{"compound": "Ag2MoO4", "space_group": "Fd-3m", "method": "HSE06+BSE", "binding energy of the lowest direct exciton [eV]": 0.699, "refractive index at 589 nm with excitons": 2.236}
{"compound": "BaSrCo₄P₈", "space_group": "P4/mmm", "system": "+3% isotropic strain within the (001) plane", "method": "HSE06", "density of states within about 0.4 eV of the Fermi level [states/eV per atom]": 0.243}